DFT results

ωB97M-V//r²SCAN+rVV10 gives (2,4-dimethylpentadienyl)(ethylcyclopentadienyl)ruthenium adsorbed on AlN(0001) with three NH2 and one NH3 per four surface Al atoms (simulation cell cross-section 1.00 nm²) (remark: not checked against measurements; crowded by its periodic images; the polar slab has an unscreened field) a molecular adsorption energy (negative if bound) of -0.92 eV.
r²SCAN+rVV10 predicts that hexafluoroacetylacetone (enol) adsorbed on a-HfO2 slab with 6.7 surface OH per nm² (simulation cell cross-section 1.19 nm²) (remark: not checked against measurements; one patch of a glass that a learned potential made) has a molecular adsorption energy (negative if bound) of -1.21 eV.
optB88-vdW//r²SCAN+rVV10 gives HfCl4 adsorbed on a full inhibitor layer of bis(dimethylamino)dimethylsilane (bound by SiMe2(NMe2)2 + H* → SiC4H12N* + C2H7N; 1.8 per nm²), less one molecule per cell, on a-Al2O3 slab with 7.2 surface OH per nm² (simulation cell cross-section 1.11 nm²) (remark: not checked against measurements; includes a rearrangement of the surface; one patch of a glass that a learned potential made; the slab has a lower form) a molecular adsorption energy (negative if bound) of -2.50 eV.
HSE06-D3(BJ)//r²SCAN+rVV10 predicts that (cyclopentadienyl)trimethoxohafnium adsorbed on a full inhibitor layer of bis(dimethylamino)dimethylsilane (bound by SiMe2(NMe2)2 + H* → SiC4H12N* + C2H7N; 2.1 per nm²) on a-SiO2 slab with 4.1 surface OH per nm² (simulation cell cross-section 1.45 nm²) (remark: not checked against measurements; one patch of a glass that a learned potential made; the slab has a lower form) has a molecular adsorption energy (negative if bound) of -0.77 eV.
r²SCAN+rVV10 gives WF6 adsorbed on a full inhibitor layer of aniline (bound by aniline → C6H6N* + ½ H2; 4.5 per nm²) on pristine TiN(100) (simulation cell cross-section 1.78 nm²) (remark: not checked against measurements) a molecular adsorption energy (negative if bound) of -0.57 eV.
rev-vdW-DF2//r²SCAN+rVV10 gives tricarbonyl(trimethylenemethane)ruthenium adsorbed on a full inhibitor layer of butyltrihydroxysilane (bound by Si(nBu)(OH)3 + NH2* → SiC4H11O3* + NH3; 3.4 per nm²), less one molecule per cell, on amorphous Si3N4 with surface densities of 4.3 NH2 and 4.3 NH per nm² (simulation cell cross-section 1.16 nm²) (remark: not checked against measurements; one patch of a glass that a learned potential made; the reference layer relaxed to a lower form; the slab has a lower form) a molecular adsorption energy (negative if bound) of -0.64 eV.
rev-vdW-DF2//r²SCAN+rVV10 predicts that (2,4-dimethylpentadienyl)(ethylcyclopentadienyl)ruthenium adsorbed on a full inhibitor layer of butylphosphonic acid (bound by BuPO3H2 → PC4H10O3* + ½ H2; 5.7 per nm²) on clean Ru(0001) (simulation cell cross-section 1.57 nm²) (remark: not checked against measurements; the reference layer relaxed to a lower form) has a molecular adsorption energy (negative if bound) of -0.54 eV.
rev-vdW-DF2//r²SCAN+rVV10 predicts that trimethylaluminium adsorbed on Cu2O(100) surface bearing 5.6 bridging OH groups per nm², representing the native oxide of copper (simulation cell cross-section 1.43 nm²) (remark: not checked against measurements) has a molecular adsorption energy (negative if bound) of -1.15 eV.
r²SCAN+rVV10 predicts that MoOF4 adsorbed on clean W(110) (simulation cell cross-section 1.13 nm²) (remark: the adsorbed molecule has a nearly broken bond) has a molecular adsorption energy (negative if bound) of -4.13 eV.
optB88-vdW//r²SCAN+rVV10 gives MoO2Cl2 adsorbed on a full inhibitor layer of butanal (bound by butanal + H* → C4H9O*; 3.0 per nm²), less one molecule per cell, on hydroxylated m-ZrO2(-111) with 4.5 bridging OH/nm² (simulation cell cross-section 1.33 nm²) (remark: not checked against measurements) a molecular adsorption energy (negative if bound) of -2.10 eV.
HSE06-D3(BJ)//r²SCAN+rVV10 gives tetrakis(dimethylamido)hafnium adsorbed on a-InGaZnO4 slab with 6.9 surface OH per nm² (simulation cell cross-section 1.16 nm²) (remark: not checked against measurements; a lower, reacted state exists; one patch of a glass that a learned potential made; the slab has a lower form) a molecular adsorption energy (negative if bound) of -2.73 eV.
optB88-vdW//r²SCAN+rVV10 gives Mo(CO)6 adsorbed on a full inhibitor layer of bis(dimethylamino)dimethylsilane (bound by SiMe2(NMe2)2 → SiC6H17N2* + ½ H2; 2.0 per nm²), less one molecule per cell, on clean Mo(110) (simulation cell cross-section 1.54 nm²) (remark: not checked against measurements) a molecular adsorption energy (negative if bound) of -0.75 eV.
r²SCAN+rVV10 gives bis(2,4-dimethylpentadienyl)ruthenium adsorbed on a-Ta2O5 slab with 4.7 surface OH per nm² (simulation cell cross-section 1.27 nm²) (remark: not checked against measurements; one patch of a glass that a learned potential made; the slab has a lower form) a molecular adsorption energy (negative if bound) of -1.41 eV.
r²SCAN+rVV10 predicts that HfCl4 adsorbed on a full inhibitor layer of ethanol (bound by EtOH + OH* → C2H5O* + H2O; 4.1 per nm²) on a-TiO2 slab with 4.1 surface OH per nm² (simulation cell cross-section 1.46 nm²) (remark: not checked against measurements; includes a rearrangement of the surface; one patch of a glass that a learned potential made) has a molecular adsorption energy (negative if bound) of -1.90 eV.
optB88-vdW//r²SCAN+rVV10 predicts that MoO2Cl2 adsorbed on a full inhibitor layer of ethanol (bound by EtOH → C2H5O* + ½ H2; 5.4 per nm²), less one molecule per cell, on bare Co(0001) (1.47 nm² cell) (remark: not checked against measurements; the reference layer relaxed to a lower form) has a molecular adsorption energy (negative if bound) of -2.04 eV.
r²SCAN+rVV10 gives butanethiol adsorbed on pristine TiC(100) (simulation cell cross-section 1.21 nm²) (remark: not checked against measurements) a molecular adsorption energy (negative if bound) of -1.03 eV.
rev-vdW-DF2//r²SCAN+rVV10 gives RuO4 adsorbed on clean Cu(111) (simulation cell cross-section 0.88 nm²) (remark: this method missed its lab check on desorption) a molecular adsorption energy (negative if bound) of -2.58 eV.